Calculated properties

Crystal & System & Functional & Remark & Activation energy offset from hafnium self-diffusion by vacancy hopping (migration energy difference minus vacancy binding energy) [eV] \\
\hline
Hf-site Ag in amorphous Hf$_{41}$Si$_{11}$N$_{48}$ & site average & RPBE on r2SCAN geometries & not checked against measurements; a learned potential made the glass; some hops end in hardly any well; some hops differ from the host atom's; sites were chosen for an easy hop of the host's atom & -1.00 \\